{"formula": "freestanding ZrO2 membrane with (001) faces and 3 cation layers, derived from the polar oIII polymorph (Pca2_1)", "case": "polarization along the c axis, (1×2) surface cell, 1 O²⁻ added to the positive side and 1 removed from the negative side per 53 Å²", "xc": "one-shot HSE06 on r2SCAN+rVV10 orbitals and geometries", "remark": "this method missed its lab check; it may have no barrier to the lower form; only metastable; the k-mesh can miss a band edge", "bulk-referenced ionization potential of the positively polarized surface [eV]": 9.07, "ionization energy from the bulk VBM at the negative polar surface [eV]": 8.38}
{"formula": "amorphous InGaZnO4 (cooled at 3 K/ps)", "case": "Zn atom (neighbours O at 1.93, 1.93, 2.04 and 2.05 Å; H at 1.74 Å; nearest metal In at 2.90 Å; 1.74 Å from the defect) at interstitial H (charge 0; as H on metal; nearest metals Zn at 1.7 Å, In at 2.4 Å, Ga at 2.5 Å, Ga at 2.6 Å and In at 3.0 Å)", "xc": "LAK on r2SCAN geometries", "remark": "a learned potential made the glass; the isotropic part lacks core polarization; this form is never the stable one in HSE06", "isotropic part of the ⁶⁷Zn hyperfine interaction [MHz]": -67.9, "smallest-magnitude principal component of the zinc-67 hyperfine interaction [MHz]": -47.7, "⁶⁷Zn hyperfine principal value (intermediate in magnitude) [MHz]": -71.5, "⁶⁷Zn HFC tensor principal value of greatest magnitude [MHz]": -84.3}
{"formula": "m-HfO2", "case": "complex formed by Sn incorporated on the Hf sublattice and a vacant O site, 3-coordinate O site, mean O–Hf bond length 2.08 Å, spin-only moments 1 μB (charge +1) and 0 μB (charge 0)", "xc": "DD-r2SCAN", "remark": "one charge is never the lowest (negative U); such barriers missed their lab check, and real ones can be far lower", "classical thermal barrier for electron capture from the 1D configuration-coordinate model, starting charge state +1 [eV]": 0.99, "Marcus barrier for electron capture in charge state +1 [eV]": 0.64}
{"formula": "trigonal Te", "sg": "P3121", "case": "N on Te's site", "xc": "HSE06 hybrid DFT", "remark": "an unsure finite-size correction; spin-orbit coupling matters here, and is left out; may be too deep; this method missed its lab check", "(0/-) level relative to the valence band maximum [eV]": 0.10, "(0/-) level's depth below the conduction band minimum [eV]": 0.62}
{"formula": "gas-phase silylation reaction InCl3 + SiH2Cl2 → In(SiHCl2)Cl2 + HCl", "xc": "ωB97M-V//ωB97X-D3(BJ)", "Eckart κ(T) for the highest transition state at T = 100 °C": 3, "Eckart κ(T) for the highest transition state at T = 200 °C": 1.9, "Eckart κ(T) for the highest transition state at T = 300 °C": 1.5, "Eckart κ(T) for the highest transition state at T = 400 °C": 1.4}
{"formula": "gas-phase dissociative electron attachment e⁻ + GeH3(NHtBu) → GeH3 + NHtBu⁻", "xc": "PBE0-D3(BJ)//ωB97X-D3(BJ)", "remark": "not checked against measurements", "thermochemical threshold at 0 K [eV]": 2.56}
{"formula": "Cu solute at the Σ3 (112)[1-10] STGB in fcc Al", "case": "interstitial site of lowest energy, 1 impurity atom per 0.78 nm²", "xc": "r2SCAN meta-GGA", "remark": "this method missed its lab check", "ΔE_seg (bulk Al substitutional reference, negative = exothermic segregation) [eV]": -0.19}
{"formula": "TiN(100) (clean surface)", "case": "trichloro(cyclopentadienyl)hafnium adsorbed, A = 1.16 nm², P = 10 Pa", "xc": "transition-state theory on r2SCAN+rVV10", "remark": "not checked against measurements", "log10 of the equilibrium fractional coverage of the molecular (non-dissociated) precursor state at 250 °C, ignoring its reactions": 0.0}
{"formula": "solid FeCl2", "sg": "C2/m", "case": "etch reaction FeCl2(s) + H2(g) → FeHCl(g) + HCl(g)", "xc": "rev-vdW-DF2//r2SCAN+rVV10", "remark": "only r2SCAN+rVV10 has a lab check's verdict", "overall reaction energy, normalised to the number of atoms removed [eV]": 3.62}
{"formula": "decomposition of surface-bound cyclo[CH(SiCl3)CHCHCHCH] to surface cyclopentadienyl and surface SiCl3 on NiSi(111) terminated by both Ni and Si", "xc": "harmonic transition-state theory on r2SCAN+rVV10//rev-vdW-DF2", "remark": "the same calculation in rev-vdW-DF2 missed its lab check on barriers", "log10 k_f(200 °C) in s⁻¹": -2.2, "log10 k_f(300 °C) in s⁻¹": 0.6, "log10 k_f(400 °C) in s⁻¹": 2.6, "log10 of the reverse reaction rate per site in s⁻¹ at unit coverages and 300 °C": -6.8, "reactive sticking coefficient at 300 °C (log10)": -0.1}
{"formula": "Al(N(CH3)2)(hfac) adsorbed on Al-terminated θ-CuAl2(001)", "case": "hfac: hexafluoroacetylacetonate", "xc": "rev-vdW-DF2", "longest Al–O bond in the adsorbed species [Å]": 1.83, "longest O–C bond in the adsorbed species [Å]": 1.49, "maximum C-C bond length within the adsorbate [Å]": 1.52, "longest C–F bond in the adsorbed species [Å]": 1.37}
{"formula": "Si-Ge bond breaking by F⁻(aq) in SiGe modeled as a SiH(SiH3)2-GeH3 cluster", "case": "3 additional explicit water molecules, 1 M etchant, associative mechanism", "xc": "ωB97M-V/SMD//B3LYP-D4", "remark": "this method missed its lab check; the change with temperature is unreliable; ωB97M-V's barriers for Ge and SiGe are far above those from measured etch rates", "Gibbs energy of activation at 80 °C taken as the largest increase from the reactants or any preceding minimum [kJ/mol]": 102.6, "log10 of the Eyring rate constant per bond (s⁻¹) at 80 °C and 1 M etchant": -2.3}
{"formula": "HfO2 + 18.8 at.% Er (cation basis), orthorhombic Pbca, antipolar, with 4.69% of O sites empty to balance the dopant charge", "case": "fully relaxed Hf26Er6O61 supercell, one special quasi-random structure", "xc": "DFT-LDA", "remark": "not checked against measurements; a more distorted form of the stress-free antipolar phase is lower; 4f levels left out", "calculated electronic band gap (counting any defect levels) [eV]": 3.94}
{"formula": "SiH4* dissociation to SiH3* + H* on Si/Ru(0001) with 11.8 Si atoms/nm²", "case": "simulation cell of 1.02 nm² in the surface plane", "xc": "RPBE//rev-vdW-DF2", "remark": "an adsorbed state may be short-lived; the layer has a lower arrangement that the search missed; the reactant is unbound in this method, so this means little", "energy barrier for the surface reaction from the adsorbed initial state [eV]": 0.29}
{"formula": "near-interface oxygen vacancy in a-Al2O3/a-In3GaZn2O8", "case": "d = 5.2 Å from interface 1 into a-Al2O3, local coordination 4 × Al, E_F = E_V (a-In3GaZn2O8), μ ref. O2 molecule", "xc": "r2SCAN meta-GGA", "remark": "one site in one model; not checked against measurements", "defect formation energy in charge state +1 [eV]": 4.54, "defect formation energy in charge state 0 [eV]": 6.89}
{"formula": "amorphous In-Ga-Zn-O (In:Ga:Zn = 3:2:1)", "case": "In atom (neighbours O at 2.10, 2.16, 2.17, 2.19 and 2.22 Å; nearest metal Zn at 2.94 Å; 4.79 Å from the defect) at an O vacancy (charge +1; the missing O was bonded to 3 In and 1 Ga; nearest metals In at 1.6 Å, Ga at 2.0 Å, In at 2.5 Å, In at 2.7 Å and Zn at 3.3 Å)", "xc": "LAK on r2SCAN geometries", "remark": "a learned potential made the glass; it may ionize in a larger cell; this form is never the stable one in HSE06", "s-projected atomic spin population (PAW sphere) [electrons]": 0.009, "n_p↑ − n_p↓ within the atomic PAW sphere [electrons]": 0.001, "l = 2 spin population in the atom's PAW augmentation sphere [electrons]": 0.000}
{"formula": "reactant complex of the gas-phase ligand exchange AlH(CH3)2 + SiH3N(CH3)2 → AlH(N(CH3)2)(CH3) + SiH3CH3", "case": "S = 0", "xc": "ωB97M-V//ωB97X-D3(BJ)", "remark": "not checked against measurements", "298 K enthalpy referenced to the isolated reactants [kJ/mol]": -101.5}
{"formula": "beta-Ga2O3", "sg": "C2/m", "case": "complex formed by Mg incorporated on the Ga sublattice and an interstitial H atom, energetically preferred configuration in each charge state", "xc": "HSEsol", "remark": "not checked against measurements", "relaxation volume in charge state 0 [Å3]": 4.1, "formation energy sensitivity to equibiaxial tensile strain in the (001) plane for the defect with charge 0, ∂E_form/∂ε [meV/%]": -91, "strain derivative of the defect formation energy under uniaxial tension along [100], charge state 0 [meV/%]": -45}
{"formula": "an isolated pair of neutral C and Ne atoms", "case": "lowest electronic state found", "xc": "scalar-relativistic r2SCAN", "highest occupied molecular orbital (HOMO) energy at r = 0.7 Å [eV]": -2.61, "highest occupied molecular orbital (HOMO) energy at r = 0.8 Å [eV]": -2.92, "highest occupied molecular orbital (HOMO) energy at r = 0.9 Å [eV]": -3.51, "highest occupied molecular orbital (HOMO) energy at r = 1 Å [eV]": -4.09, "highest occupied molecular orbital (HOMO) energy at r = 1.1 Å [eV]": -4.56, "highest occupied molecular orbital (HOMO) energy at r = 1.2 Å [eV]": -4.92}
{"formula": "AlOF in the amorphous phase", "case": "reaction Al(py)2* + 3 F* → Al vacancy + AlF3(py)2(g) (py = pyridine) at a top Al atom (originally bonded to 4 F and 2 O), with surface reconstruction, 1.39 nm² surface cell", "xc": "rev-vdW-DF2//r2SCAN+rVV10", "remark": "not checked against measurements; a state may be metastable; crowded by its periodic images; one site of one small amorphous model", "energy change on desorption of the etch product [eV]": 2.86}
{"formula": "wurtzite AlN", "sg": "P63mc", "case": "N antisite on the Al site, spin state with total moment 1 μB for defect charge -1 and 2 μB for defect charge -2", "xc": "HSE06 hybrid DFT", "remark": "one vibration describes it poorly; from an extrapolated curve; such values missed their lab check", "S (q = -2, from the q = -1 geometry)": 110}
{"formula": "Mo", "sg": "Im-3m", "case": "step along [1-11] on the (110) surface, unreconstructed, one layer high, from the vicinal (5 4 -1) surface with terraces 11.5 Å wide", "xc": "LDA on rescaled PBEsol geometries", "remark": "such dipoles came out smaller than the few measured ones", "step dipole moment per repeat unit (positive when it reduces the work function) [D]": 0.151}
{"formula": "aqueous equilibrium [Ag(CN)3]²⁻ + CN⁻ ⇌ [Ag(CN)4]³⁻", "case": "ligand, in any protonation state: cyanide", "xc": "r2SCAN-D4/SMD//B3LYP-D4 with 12 explicit outer waters", "remark": "the same calculation in ωB97M-V/SMD missed its lab check; the method's mean absolute error on like measurements is 1.9 log units", "common logarithm of the equilibrium binding constant at 25 °C": -4.5}
{"formula": "tetragonal (P42/nmc) Hf0.5Zr0.5O2 doped with Ge on 3.12% of the cation sites, plus uncompensated vacancies on 3.12% of the O sites", "case": "fully relaxed Zr16Hf15GeO62 supercell, one special quasi-random structure", "xc": "HSE06 hybrid DFT", "remark": "not checked against measurements; the tetragonal cell is distorted, and is tetragonal only on average", "min(a_pc, b_pc, c_pc) [Å]": 5.071, "length of the middle pseudocubic axis [Å]": 5.072, "long-axis lattice parameter of the pseudocubic cell [Å]": 5.207}
{"formula": "corundum (Al2O3)", "case": "Ru incorporated on the Al sublattice, spin state with total moment 3 μB for defect charge +2 and 2 μB for defect charge +1", "xc": "DD-r2SCAN", "remark": "such values missed their lab check", "vertical PL energy, conduction band electron captured by the defect at q = +2 [eV]": 6.80, "vertical absorption energy for exciting an electron from the defect at charge +1 to the conduction band [eV]": 8.96, "vertical emission energy for radiative hole capture at charge state +1 [eV]": 1.19, "vertical photoionization energy for hole emission from charge state +2 [eV]": 3.35}
{"formula": "gas-phase dissociation RuCp(CO)⁺ → Ru(CO) + Cp⁺", "xc": "ωB97M-V//ωB97X-D3(BJ)", "remark": "not checked against measurements", "0 K dissociation energy [eV]": 5.49}
{"formula": "an O vacancy with added N near the interface of amorphous Al2O3 on amorphous InGaZnO4", "case": "2.5 Å into the amorphous InGaZnO4 from interface 2", "xc": "HISS", "remark": "one site in one model; a metastable level in HSE06; the glass itself may hold the carrier; includes a wider rearrangement of the stack; the same calculation in HSE06 missed its lab check", "thermodynamic transition level ε(+2/+1) relative to the valence band maximum of amorphous InGaZnO4 [eV]": 2.70, "thermodynamic transition level ε(+1/0) relative to the valence band maximum of amorphous InGaZnO4 [eV]": 3.35}
{"formula": "L12 PdCu3", "sg": "Pm-3m", "xc": "r2SCAN meta-GGA", "remark": "not checked against measurements", "area fraction of open FS sheets [%]": 94, "closed electron pockets, proportion of FS area [%]": 2, "closed hole pocket share of the Fermi surface area [%]": 5}
{"formula": "Si adatom on the Pt-terminated (101) surface of I4/mmm Pt2Si", "case": "non-reconstructed surface, lowest-γ termination", "xc": "DFT (PBEsol)", "remark": "not checked against measurements; this ideal face wouldn't be stable in equilibrium", "effective formation energy, measured from the perfectly stoichiometric bulk crystal at 300 °C [eV]": 0.91}
{"formula": "gas-phase reaction WF6 + Si(NH2)4 → W(NHSi(NH2)3)F5 + HF", "case": "second reactant: a molecular model of an amino group; surface modeled: silicon nitride", "xc": "PW6B95-D3(BJ)//ωB97X-D3(BJ)", "remark": "not checked against measurements", "ΔH_r(T = 298 K) [kJ/mol]": 24.9}
{"formula": "P at the coincidence interface of Rh(111) with N-terminated TiN(111)", "case": "one solute atom per 1.00 nm², matched at 16:13 surface cells, rotated by 13.9°, TiN strained by -0.4% and -0.4%", "xc": "r2SCAN meta-GGA", "remark": "this method missed its lab check; an idealized interface, with no sites tried inside the TiN; the host has moments that may be an artifact", "solute-induced change in the work of separation per solute atom in the Rice-Wang model, solute on the Rh side after fracture (negative = embrittling) [eV]": -0.88, "segregation-induced change in ideal work of fracture per unit area, solute ending up on the Rh fracture surface [J m-2]": -0.14}
{"formula": "gas-phase reaction AsPh3 → AsPh2 + Ph", "xc": "ωB97M(2)//PBE0-D3(BJ)", "remark": "not checked against measurements", "BDE_298 [kJ/mol]": 320.1}